Computed values

SeOF2 [Pca2_1]
functional: at 0 K, r2SCAN+D4
maximum clamped electro-optic figure of merit n³r: 58.7 pm/V
best-direction ratio of clamped n³r to the dielectric constant along the field: 12.68 pm/V
maximum clamped Pockels coefficient r^S: 13.72 pm/V